DFT results

At the r2SCAN meta-GGA level, tetragonal SrCu$_{12}$ (I4/mmm) shows an ε$_2$^inter(0.5 eV) of 122, an ε$_2$^inter(0.75 eV) of 75, an ε$_2$^inter(1 eV) of 45, an ε$_2$^inter(1.25 eV) of 25, an ε$_2$^inter(1.5 eV) of 12 and an ε$_2$^inter(2 eV) of 11.

According to r2SCAN meta-GGA, tetragonal Tl$_2$Ba$_2$CaCu$_2$O$_8$ (I4/mmm) has a single-crystal elastic constant C11 of 174 GPa, a single-crystal elastic constant C12 of 68.9 GPa, a single-crystal elastic constant C13 of 55.1 GPa, a single-crystal elastic constant C33 of 143 GPa, a single-crystal elastic constant C44 of 40.9 GPa and a single-crystal elastic constant C66 of 66.9 GPa.

According to r2SCAN meta-GGA, orthorhombic Y$_3$MgIn (Cmcm) has a V/N of 28.2 Å^3/atom.

According to r2SCAN meta-GGA, Sr2NiAgSn4 (Amm2) has a V/N of 26.1 Å^3/atom.

According to r2SCAN meta-GGA, monoclinic Ce$_3$Ru$_2$In$_3$ (C2/m) has an E$_f$ of -0.62 eV/atom.

According to r2SCAN meta-GGA, tetragonal VCuSn$_2$ (P4/nmm) has a crystal density of 7.84 g/cm^3.

According to r2SCAN meta-GGA, Ca2RhHfO6 (P21/c) has a PDOS(E$_F$) of calcium 3d orbitals per eV per atom of Ca of 0.018, a PDOS(E$_F$) of rhodium 4d orbitals per eV per atom of Rh of 0.94, a PDOS(E$_F$) of hafnium 5d orbitals per eV per atom of Hf of 0.014 and a PDOS(E$_F$) of oxygen 2p orbitals per eV per atom of O of 0.11.

At the r2SCAN meta-GGA level, rhombohedral Li$_2$PaUO$_6$ (R$\bar{3}$) shows an energy separation to the next valence band of the same spin of 1.89 eV and a splitting between the highest spin-up and highest spin-down valence states of 1.86 eV.

According to r2SCAN meta-GGA, Mg14ZrNi (P-6m2) has a plasma frequency ω$_p$ of 3.60 eV, an rms electron group velocity at E$_F$ of 5.39 ×10⁵ m/s, a ρλ of 23.1 ×10⁻¹⁶ Ω m², a minimum plasma frequency of 2.27 eV, a largest principal plasma frequency of 4.10 eV and a resistivity scaling figure of merit ρλ for the best axis of 18.6 ×10⁻¹⁶ Ω m².

According to r2SCAN meta-GGA, CrV2S4 (C2/m) has a N(E$_F$) of 0.027 per eV per atom.

According to r2SCAN+U, CeK3Cl6 (R-3, rhombohedral) has an electron effective mass for density of states calculations of 25 m_0, an effective density of states at the conduction band edge at 300 K of 3.1e+21 cm⁻³, a spacing of the two lowest conduction bands in the spin channel of the CBM of 0.01 eV, a spin splitting between the conduction band edges of 0.85 eV, a m$_h$* (DOS) of 23 m_0 and an effective density of states in the valence band at 300 K of 2.7e+21 cm⁻³.

According to r2SCAN meta-GGA, tetragonal YRuPtGe$_2$ (I$\bar{4}$m2) has a mean atoms-in-molecules (AIM) charge on Y of 1.77 e, a mean atoms-in-molecules (AIM) charge on Ru of -0.49 e, a mean atoms-in-molecules (AIM) charge on Pt of -1.09 e and a mean atoms-in-molecules (AIM) charge on Ge of -0.10 e.

At the r2SCAN+rVV10 level, Y3Te2Se (C2/m) shows a V/N of 27.2 Å^3/atom.

According to r2SCAN+U+rVV10, monoclinic Cs$_2$MnCl$_4$ (P2$_1$/m) has an E$_f$ of -2.03 eV/atom. Experiment gives Cs2MnCl4 (phase not stated) a formation enthalpy of -333.8 kcal/mol (298 K, solution calorimetry).

According to r2SCAN meta-GGA, rhombohedral CaMg$_2$Au$_2$Zn$_2$ (R$\bar{3}$m) has a mean atoms-in-molecules (AIM) charge on Ca of 1.43 e, a mean atoms-in-molecules (AIM) charge on Mg of 1.52 e, a mean atoms-in-molecules (AIM) charge on Au of -2.10 e and a mean atoms-in-molecules (AIM) charge on Zn of -0.14 e.

At the r2SCAN+rVV10 level, triclinic AgTcH$_2$F$_8$ (P$\bar{1}$) shows an electron effective mass at 5° from the a axis of 21 m_0 and an electron effective mass at 11° from the c axis of 44 m_0.